DFT results

formula & symmetry & theory & result \\
\hline
La$_{4}$AgCu$_{6}$S$_{10}$ & P$\bar{1}$ & DFT-r2SCAN & elastic tensor component C$_{24}$ 5.5 GPa; elastic tensor component C$_{25}$ -3.4 GPa; elastic tensor component C$_{26}$ -0.3 GPa; elastic tensor component C$_{34}$ 5.8 GPa; elastic tensor component C$_{35}$ 4.8 GPa; elastic tensor component C$_{36}$ -3.0 GPa \\
Ba$_{3}$Al$_{2}$N$_{4}$ & Pnna & DFT-r2SCAN & B/G ratio 2.39; longitudinal elastic wave velocity (v$_{l}$) 4.89 km s⁻¹; shear sound velocity 2.53 km s⁻¹; Debye-averaged speed of sound 2.83 km s⁻¹; Debye characteristic temperature 324 K; minimal lattice thermal conductivity (k$_{min}$) 0.82 W m⁻¹ K⁻¹ \\
HfZrTiNi3PdAs4 & Pm & DFT-r2SCAN & resistivity–mean free path product along the worst axis 252 ×10⁻¹⁶ Ω m² \\
FeCo4Ir & P4/mmm & DFT-r2SCAN & mean Fe Bader volume 10.9 Å^3; mean Co Bader volume 10.9 Å^3; mean Ir Bader volume 16.6 Å^3 \\